Simulation summary

optB86b-vdW run on AgSn2 (111) surface in Fm-3m, slab thickness = 7.9 Å (remark: doubtful) finished: electronic DOS in a window of about ±0.2 eV centered on the Fermi energy = 0.524 states/eV per atom
DFT-PBE run on rhombohedral Bi (10-11) surface in R-3m, slab thickness = 11.3 Å (remark: doubtful) finished: E_vac − EF = 4.29 eV [experiment: Bi (R-3m): work function = 4.22 eV (relatively uncertain, photoemission)]
DFT-PBE run on CdO (001) surface in Fm-3m, slab thickness = 9.4 Å (remark: doubtful: it includes the strain energy of another functional's geometry) finished: E_surf = 0.46 J m⁻² [experiment: CdO (Fm-3m): mean surface energy = 0.5 J/m² (rough surface enthalpy from heat of dissolution of powder, heat of solution calorimetry)]
DFT-PBE run on HfSiO4 in Cmmm, (010) surface, 6.6 Å film finished: calculated band gap = 2.13 eV [experiment: bulk HfSiO4 (amorphous): band gap = 6.0 eV]
GFN1-xTB (tight binding) run on Sn3Si in P-4m2 finished: volume = 30.6 A^3/atom
DFT (LDA) run on InBi in P4/nmm, (001) surface, 10.0 Å film finished: E_vac − EF = 4.64 eV
HSEsol run on Sc2BiO4Br, (101)-cut slab, ca. 7 Å thick, in the ordered crystal's own setting, outermost O sites occupied by S finished: E_vac − E_VBM = 7.22 eV
DFT-PBEsol run on orthorhombic OsB2 (100) surface, slab thickness = 5.7 Å finished: average nearest-neighbor distance = 1.864 Å, slab thickness d between the centres of the outermost atoms = 4.176 Å, shortest interatomic distance = 1.703 Å
PBE+D3(BJ) run on Hf2Se3S3 in Pm, atomically thin sheet, 2-layer-thick film (remark: doubtful) finished: E_vac − E_VBM = 5.62 eV
DFT-PBEsol run on SbTe2I in Pmma, neutral iodine monovacancy, 32-atom host supercell, chemical potentials taken from the elemental phases (remark: doubtful) finished: formation enthalpy = 1.52 eV
DFT (LDA) run on gallite (CuGaS2), (110) surface plane, slab thickness = 7.6 Å finished: E_vac − E_VBM = 5.43 eV
AM05 run on Mg5SSe3Te (100) surface in Imm2, slab thickness = 8.6 Å (remark: doubtful: it includes the strain energy of another functional's geometry) finished: E_surf = 0.45 J m⁻²
DFT-PBE run on Ge3Si5 in R3m, antimony-on-silicon substitution (site 4 of 5), sublattice concentration 1/20 finished: unit-cell edge length a = 3.973 Å, unit-cell edge length c = 38.75 Å, avg. dopant–NN distance (4 neighbors) = 2.601 Å, relative change in mean atomic volume = 1.797 %
DFT-PBEsol run on Sc4InN5 (110) surface in I4/mmm, slab thickness = 9.0 Å finished: calculated min. direct gap = 0.792 eV
DFT-PBEsol run on Cs2PdCl4 in P4/mmm, neutral palladium monovacancy, 28-atom host supercell, chemical potentials taken from the elemental phases finished: formation enthalpy = 3.70 eV
DFT (LDA) run on Sn3Se2S4 in P-1, atomically thin sheet, 2-layer-thick film (remark: doubtful) finished: directionally averaged hole effective mass (harmonic mean) = 0.427 m₀